Simulation summary

gas-phase reaction AlH2(NMe2) → AlH + HNMe2 / ωB97M(2)//PBE0-D3(BJ) (remark: not checked against measurements) / ΔH_rxn at 298 K 211.9 kJ mol⁻¹
Mo(CO)6 adsorbate on non-crystalline SiO2 with an areal density of 4.1 Si-CH3 groups per nm², associative (non-dissociative) adsorption at 0.69 nm⁻² / HSE06-D3//r2SCAN+rVV10 (remark: not checked against measurements; one small patch, and a learned potential made the glass) / adsorption energy E_ads (negative = exothermic) -0.66 eV
gas-phase reaction SnCl4 + HF → SnFCl3 + HCl / transition-state theory on ωB97M(2)//PBE0-D3(BJ) (remark: not checked against measurements; the barrier from the reactants' complex may be much higher) / log10 of the rate per molecule in s⁻¹ at a co-reactant partial pressure of 100 Pa and 200 °C -3.8 / log10 of the rate per molecule in s⁻¹ at a co-reactant partial pressure of 100 Pa and 300 °C -2.6 / log10 of the rate per molecule in s⁻¹ at a co-reactant partial pressure of 100 Pa and 400 °C -1.7
In-Ga-Zn oxide (amorphous, 10:1:1 metal atomic ratio), O atom (bonded to 2 In and 1 Ga; 3.07 Å from the defect) at an O vacancy (charge 0; the missing O was bonded to 3 In; nearest metals In at 1.7 Å, In at 2.1 Å, In at 2.1 Å, In at 3.1 Å and In at 3.6 Å) / r²SCAN (remark: such values missed their lab check; a learned potential made the glass) / ¹⁷O quadrupolar coupling constant C_Q 5.03 MHz / asymmetry parameter of the nuclear quadrupole interaction 0.53